Simulation summary

Within PBEsol, CaYZn2Ga2 in P-3m1 is found to have a density of states within about 0.2 eV of the Fermi energy of 0.400 states/eV per atom.
CoFe3MnNi in P4mm was studied in PBEsol+SOC, where its density of states within about 0.2 eV of the Fermi energy equals 1.358 states/eV per atom, its largest on-site spin moment equals 2.712 μB and its maximum absolute local orbital moment equals 0.067 μB.
Within PBEsol, a sheet of Se3Te5Ti4 is found to have a density of states within about 0.2 eV of the Fermi energy of 0.476 states/eV per atom.
AgCo2Sn4 in R-3m was studied in PBEsol (remark: doubtful), where its density of states within about 0.2 eV of the Fermi energy equals 0.548 states/eV per atom.
Within r²SCAN, Ag6CuSb2 in P-62m (remark: doubtful: the k-mesh, or the interpolation on it, may be too coarse) is found to have a density of states within about 0.2 eV of the Fermi energy of 0.309 states/eV per atom.
Within optB88-vdW, Ba4O3 in R-3m (at 1 GPa) is found to have a density of states within about 0.2 eV of the Fermi energy of 0.356 states/eV per atom.
Within rev-vdW-DF2, BaPdZn3 in Pm-3m is found to have a density of states within about 0.2 eV of the Fermi energy of 0.582 states/eV per atom.
AsGa in P6_3/mmc was studied in PBEsol, where its density of states within about 0.2 eV of the Fermi energy equals 0.423 states/eV per atom and its average electron speed at the Fermi level equals 8.977 10⁵ m/s.
Within PBEsol, In2SnTi5 in I4/mmm is found to have a density of states within about 0.2 eV of the Fermi energy of 1.054 states/eV per atom.
Within PBEsol, CrGeNi in P6_3/mmc (remark: not the ground state) is found to have a density of states within about 0.2 eV of the Fermi energy of 0.764 states/eV per atom, a spin polarization ratio near the Fermi energy of -1.75 %, a largest on-site spin moment of 1.709 μB, a spin-orbit-induced magnetic anisotropy energy (positive for an easy axis) of 0.008 meV/atom, a uniaxial magnetocrystalline anisotropy constant Ku (positive for easy axis) of 0.104 MJ/m³ and a μ_orb of the most magnetic element of -0.009 μB.
Within HSE06, ZrPt3 in I4/mmm (on the lattice of ZrAl3) is found to have a density of states within about 0.2 eV of the Fermi energy of 0.308 states/eV per atom and an average electron speed at the Fermi level of 7.271 10⁵ m/s.
Nb4CrFeB4 in P4/m was studied in SCAN+rVV10, where its density of states within about 0.2 eV of the Fermi energy equals 0.304 states/eV per atom, its spin polarization ratio near the Fermi energy equals 13.69 % and its largest on-site spin moment equals 2.035 μB.